Computed values

amorphous Al2O3 with 7.2 OH per nm², carrying the product of O-H* + MoOF4 → O-MoOF3* + HF, reaction MoOF3* + H2 → MoHOF2* + HF, 1.11 nm² cell
functional: rev-vdW-DF2//r2SCAN+rVV10
remark: not checked against measurements; one patch of a glass that a learned potential made; the slab has a lower form
ΔE_rxn (separated reactants → adsorbed products): 1.07 eV
ΔE_r for non-interacting reactants going to non-interacting products: 1.29 eV
E_des of the gaseous product: 0.23 eV

bare Ru(10-10) slab, reaction [C6H5N]H* + MoO2Cl2 → [C6H5N]MoOCl2(OH)* at a full inhibitor layer of aniline (bound by aniline → C6H6N* + ½ H2; 3.3 per nm²), in-plane cell area 0.92 nm²
functional: rev-vdW-DF2//r2SCAN+rVV10
remark: not checked against measurements; its electronic state is in doubt; r2SCAN+rVV10's magnetism here may be an artefact
ΔE_rxn (separated reactants → adsorbed products): -0.76 eV

bare W(110) slab, reaction AlCl3 → AlCl2* + Cl* at a full inhibitor layer of butanethiol (bound by BuSH → C4H9S* + ½ H2; 6.1 per nm²), less one molecule per cell,, cell footprint 1.48 nm², gas pressure set to 10 Pa
functional: transition-state theory on rev-vdW-DF2//r2SCAN+rVV10
remark: not checked against measurements; from a constrained structure, not a true saddle; the inhibitors move aside, over an unknown barrier; the rate leaves out the wait in a deeper state, so may be far too fast; the reference layer relaxed to a lower form; the top may be a constrained point on the way into the layer; with estimated vibrations
log10 of the net rate per site in s⁻¹ at 150 °C, ignoring competing reactions: -7.3
log10 of the net rate per site in s⁻¹ at 250 °C, ignoring competing reactions: -5.9
log10 of the net rate per site in s⁻¹ at 350 °C, ignoring competing reactions: -4.9

a-HfO2 with a surface OH coverage of 6.7 per nm², reaction O-H* + Hf(NMe2)4 → O-Hf(NMe2)3* + HNMe2 (Hf(NMe2)4 = tetrakis(dimethylamido)hafnium) at a full inhibitor layer of 1-octanethiol (bound by OctSH + OH* → C8H17S* + H2O; 4.2 per nm²), in-plane cell area 1.19 nm²
functional: optB88-vdW//r2SCAN+rVV10
remark: not checked against measurements; from a constrained structure, not a true saddle; one patch of a glass that a learned potential made
apparent barrier (transition state vs. separated reactants): 4.55 eV
activation barrier from the adsorbed state: 5.45 eV
shift of the transition-state energy by the inhibitor, inhibited less uninhibited surface, each at its best site: 6.56 eV

bare Cu(110) slab, reaction C4H9S* → C4H8 + SH* at a full inhibitor layer of butanethiol (bound by BuSH → C4H9S* + ½ H2; 5.6 per nm²), in-plane cell area 1.08 nm²
functional: transition-state theory on r2SCAN+rVV10
remark: this method missed its lab check on layers' densities and losses; other bonds change too; with estimated vibrations
k_B T² d ln k_fwd/dT at 250 °C: 1.52 eV
log10(A/s⁻¹) for the forward reaction at 250 °C: 13.5
250 °C rate constant in the forward direction, as log10(k/s⁻¹): -1.1

Si(110), with one H on each top Si atom, reaction Si-H* + HfCl4 → Si-Cl* + HfHCl3, 1.25 nm² cell
functional: r2SCAN+rVV10
Si–Cl separation at the saddle point for the bond that forms: 2.59 Å
Hf–H separation at the saddle point for the bond that forms: 1.92 Å
d_TS(Si–H) of the bond cleaved in the reaction: 1.64 Å
d_TS(Hf–Cl) of the bond cleaved in the reaction: 2.47 Å
TS imaginary frequency (lower bound): 87 cm-1
zero-point energy correction to the transition-state energy relative to the separated reactants: 0.01 eV

bare Mo(110) slab, dicarbonyl(cyclopentadienyl)cobalt adsorbed, in-plane cell area 1.12 nm²
functional: r2SCAN+rVV10
remark: a structure isn't fully relaxed; the adsorbed molecule has a nearly broken bond
shortest distance from the molecule's Co to the surface's Mo: 2.43 Å
shortest distance from the molecule's C to the surface's Mo: 2.07 Å
shortest distance from the molecule's O to the surface's Mo: 2.17 Å
largest Co-C bond stretch on adsorption: 80 %
net QTAIM (Bader) charge of the adsorbed species: -3.20 e

clean TiN(100), reaction [C7H8N]* + Ru(tmm)(CO)3 → [C7H8N]Ru(tmm)(CO)2* + CO (Ru(tmm)(CO)3 = tricarbonyl(trimethylenemethane)ruthenium) at a full inhibitor layer of p-toluidine (bound by toluidine → C7H8N* + ½ H2; 5.6 per nm²), less one molecule per cell,, in-plane cell area 1.78 nm²
functional: r2SCAN+rVV10
remark: not checked against measurements; from a constrained structure, not a true saddle; its electronic state is in doubt
activation barrier from the adsorbed state: 9.24 eV

bare NiAl(110), tricarbonyl(2,3-dimethylbutadiene)ruthenium adsorbed, 0.92 nm² cell
functional: RPBE//r2SCAN+rVV10
remark: not checked against measurements; the adsorbed molecule has a nearly broken bond
adsorption energy for molecular (undissociated) adsorption, negative if favorable: 0.85 eV

Co native oxide surface model: wurtzite CoO(0001), 5.7 OH/nm², all bridging, reaction [C6H6N]* + MoO2Cl2 → Cl* + [C6H6N]MoO2Cl at a full inhibitor layer of aniline (bound by aniline + OH* → C6H6N* + H2O; 3.6 per nm²), less one molecule per cell,, in-plane cell area 1.40 nm²
functional: rev-vdW-DF2//r2SCAN+rVV10
remark: not checked against measurements; an unconfirmed saddle; this method nearly closes the oxide's gap
apparent barrier (transition state vs. separated reactants): -1.42 eV
activation barrier from the adsorbed state: 0.58 eV

bare Ir(111) slab, tricarbonyl(trimethylenemethane)ruthenium adsorbed on a full inhibitor layer of (dimethylamino)trimethylsilane (bound by SiMe3(NMe2) → SiC5H14N* + ½ H2; 1.9 per nm²), in-plane cell area 1.59 nm²
functional: transition-state theory on rev-vdW-DF2//r2SCAN+rVV10
remark: not checked against measurements; it binds more strongly between the inhibitors; rates may be too high at low temperature; with estimated vibrations
log10[k_des,mol (s⁻¹)] at 150 °C: 12.6

model Ru native oxide: disordered RuO2 overlayer on Ru(0001), 3.8 OH per nm², bis(cyclopentadienyl)ruthenium adsorbed, in-plane cell area 1.57 nm²
functional: transition-state theory on optB88-vdW//r2SCAN+rVV10
remark: not checked against measurements; its electronic state is in doubt; one patch of a glass that a learned potential made
Arrhenius E_a for molecular desorption at 250 °C: 1.00 eV
log10[k_des,mol (s⁻¹)] at 150 °C: 4.7
log10[k_des,mol (s⁻¹)] at 250 °C: 7.0
log10[k_des,mol (s⁻¹)] at 350 °C: 8.6
log10[k_des,mol (s⁻¹)] at 450 °C: 9.6

hydroxylated monoclinic ZrO2(-111), with 4.5 bridging OH per nm², carrying the product of O-H* + Ru(EtCp)(dmpd) → O-Ru(EtCp)* + Hdmpd, reaction Ru(EtCp)* + H2 → RuH(EtCp)* + H* (with that H on an atom that held the fragment), in-plane cell area 1.33 nm²
functional: ωB97M-V//r2SCAN+rVV10
remark: not checked against measurements; a barrierless path may exist; includes a rearrangement of the surface; the adsorbed and transition states count from slightly different forms of the surface; the reference surface relaxed to a lower form; the surface rearranged as it relaxed
activation barrier from the adsorbed state: 0.49 eV

a-SiO2 with a surface OH coverage of 4.1 per nm², dicarbonyl(cyclopentadienyl)cobalt adsorbed on a full inhibitor layer of acetic acid (bound by AcOH + OH* → C2H3O2* + H2O; 3.4 per nm²), cell footprint 1.45 nm², gas pressure set to 10 Pa
functional: transition-state theory on r2SCAN+rVV10
remark: not checked against measurements; one patch of a glass that a learned potential made; the slab has a lower form; with estimated vibrations
log₁₀ of the equilibrium fractional surface coverage of the undissociated molecule at 250 °C, reactions excluded: -7.4

amorphous WO3 with 4.1 OH per nm² (a model of tungsten's native oxide), carrying the product of O-H* + Ru(acac)2(CO)2 → O-Ru(acac)(CO)2* + Hacac, H2 adsorbed, in-plane cell area 1.46 nm²
functional: transition-state theory on HSE06-D3(BJ)//r2SCAN+rVV10
remark: not checked against measurements; one patch of a glass that a learned potential made; the precursor's own reaction is doubtful
log10[k_des,mol (s⁻¹)] at 150 °C: 12.3
log10[k_des,mol (s⁻¹)] at 250 °C: 12.6
log10[k_des,mol (s⁻¹)] at 350 °C: 12.7
log10[k_des,mol (s⁻¹)] at 450 °C: 12.8

amorphous Si2N2O surface terminated with 1.7 NH2, 3.4 OH and 3.4 NH groups per nm², reaction N-H* + Hf(MeCp)2Me(OMe) → N-Hf(MeCp)2Me* + MeOH (Hf(MeCp)2Me(OMe) = methoxo(methyl)bis(methylcyclopentadienyl)hafnium), cell footprint 1.18 nm², gas pressure set to 10 Pa
functional: transition-state theory on ωB97M-V//r2SCAN+rVV10
remark: r2SCAN+rVV10 missed its lab check on sticking probabilities; its edge-sharing tetrahedra may be unusually reactive; one patch of a glass that a learned potential made; the slab has a lower form; with estimated vibrations
log10 of the forward rate constant from the adsorbed state (s⁻¹) at 250 °C: -1.8

Si0.5Ge0.5(100)-(2×1), with one Cl on each dimer atom, reaction SiH3Cl → SiH3* + Cl* (opening one of the surface's Si-Ge bonds), 1.22 nm² cell, gas at 10 Pa
functional: transition-state theory on ωB97M-V//r2SCAN+rVV10
remark: r2SCAN+rVV10 missed its lab check on sticking probabilities; a lower path may exist; one random arrangement of the alloy; the product can fall back, so it assumes a further step that takes 1 s; with estimated vibrations
log10 of the net rate per site in s⁻¹ at 150 °C, ignoring competing reactions: -26.0
log10 of the net rate per site in s⁻¹ at 250 °C, ignoring competing reactions: -22.4
log10 of the net rate per site in s⁻¹ at 350 °C, ignoring competing reactions: -20.9
log10 of the net rate per site in s⁻¹ at 450 °C, ignoring competing reactions: -19.8

amorphous MoO3 with 4.1 OH per nm² (a model of molybdenum's native oxide), reaction Ru(EtCp)2 → C14H17Ru* + H* (by C-H scission; Ru(EtCp)2 = bis(ethylcyclopentadienyl)ruthenium) at a full inhibitor layer of ethanol (bound by EtOH + OH* → C2H5O* + H2O; 3.4 per nm²), less one molecule per cell,, 1.46 nm² cell
functional: rev-vdW-DF2//r2SCAN+rVV10
remark: not checked against measurements; from a constrained structure, not a true saddle; its electronic state is in doubt; one patch of a glass that a learned potential made
apparent barrier (transition state vs. separated reactants): 0.48 eV
shift of the transition-state energy by the inhibitor, inhibited less uninhibited surface, each at its best site: 0.22 eV

bare c-TaN(100) (distorted), tris(acetylacetonato)ruthenium adsorbed, in-plane cell area 1.54 nm²
functional: transition-state theory on rev-vdW-DF2//r2SCAN+rVV10
remark: not checked against measurements; a structure isn't fully relaxed; crowded by its periodic images; its electronic state is in doubt; the adsorbed molecule has a nearly broken bond; the ideal slab's distortion is peculiar to this cell
Arrhenius E_a for molecular desorption at 250 °C: 6.12 eV
log10[k_des,mol (s⁻¹)] at 150 °C: -47.7
log10[k_des,mol (s⁻¹)] at 250 °C: -33.8
log10[k_des,mol (s⁻¹)] at 350 °C: -24.3
log10[k_des,mol (s⁻¹)] at 450 °C: -17.5

hydroxylated (0001) surface of hexagonal La2O3 with 10.0 OH groups per nm², reaction Ru(tmm)(CO)3 → RuC7H6O3* (in which the surface's O-H bond parts; Ru(tmm)(CO)3 = tricarbonyl(trimethylenemethane)ruthenium) at a full inhibitor layer of butanethiol (bound by BuSH + OH* → C4H9S* + H2O; 5.8 per nm²), less one molecule per cell,, cell footprint 1.20 nm², gas pressure set to 10 Pa
functional: transition-state theory on rev-vdW-DF2//r2SCAN+rVV10
remark: not checked against measurements; a higher saddle may lie on the way; an unconfirmed saddle; other bonds change too; the slab has a lower form; the surface has many forms, and lower ones may exist; with estimated vibrations
log10(k_rev/s⁻¹) at 250 °C: 11.1

a-Ta2O5 with a surface OH coverage of 4.7 per nm², reaction MoCl5 → MoCl4* + Cl* at a full inhibitor layer of trimethoxy(propyl)silane (bound by Si(nPr)(OMe)3 + H* → SiC5H13O2* + CH4O; 1.6 per nm²), less one molecule per cell,, cell footprint 1.27 nm², gas pressure set to 10 Pa
functional: transition-state theory on optB88-vdW//r2SCAN+rVV10
remark: not checked against measurements; from a constrained structure, not a true saddle; in the adsorbed product the ligand only bridges to the surface; no saddle was found; one patch of a glass that a learned potential made; the product can fall back, so it assumes a further step that takes 1 s; the slab has a lower form; with estimated vibrations
log10 of the net rate per site in s⁻¹ at 250 °C, ignoring competing reactions: -0.7
log10 of the net rate per site in s⁻¹ at 400 °C, ignoring competing reactions: -3.3
log10 of the net rate per site in s⁻¹ at 550 °C, ignoring competing reactions: -5.1

4H-SiC(0001), with one H on each top Si atom, reaction Si-H* + MoF6 → Si-MoF5* + HF, 0.98 nm² cell
functional: r2SCAN+rVV10
remark: not checked against measurements; on the hexagonally stacked one of this polytype's two terraces
ΔE_rxn (separated reactants → adsorbed products): 1.46 eV
ΔE_r for non-interacting reactants going to non-interacting products: 1.69 eV
E_des of the gaseous product: 0.23 eV

a-Si3N4 slab terminated by NH2 (4.3 nm⁻²) and NH (4.3 nm⁻²), reaction [C2H4S2]H* + Ru(EtCp)2 → [C2H4S2]Ru(EtCp)* + EtCpH (Ru(EtCp)2 = bis(ethylcyclopentadienyl)ruthenium) at a full inhibitor layer of 1,2-ethanedithiol (bound by ethanedithiol + NH2* → C2H5S2* + NH3; 3.4 per nm²), less one molecule per cell,, in-plane cell area 1.16 nm²
functional: rev-vdW-DF2//r2SCAN+rVV10
remark: not checked against measurements; its edge-sharing tetrahedra may be unusually reactive; one patch of a glass that a learned potential made; the reference layer relaxed to a lower form; the slab has a lower form
ΔE_rxn (separated reactants → adsorbed products): -0.28 eV
ΔE_r for non-interacting reactants going to non-interacting products: 1.73 eV

bare Co(0001) slab, reaction CoCp(CO)2 → Co(CO)2* + C5H5* (CoCp(CO)2 = dicarbonyl(cyclopentadienyl)cobalt) at a full inhibitor layer of butanethiol (bound by BuSH → C4H9S* + ½ H2; 6.1 per nm²), cell footprint 1.47 nm², gas pressure set to 10 Pa
functional: transition-state theory on optB88-vdW//r2SCAN+rVV10
remark: not checked against measurements; from a constrained structure, not a true saddle; the inhibitors move aside, over an unknown barrier; the top may be a constrained point on the way into the layer; with estimated vibrations
Arrhenius activation energy for reaction from the adsorbed state (250 °C): 4.14 eV
log10 of the forward rate constant from the adsorbed state (s⁻¹) at 250 °C: -27.9
log10 of the reactive sticking probability at 250 °C: -41.6